Computed values

Y2ScGaN4 (space group Pmm2) was studied in LDA, where its calculated band gap equals 0.5 eV.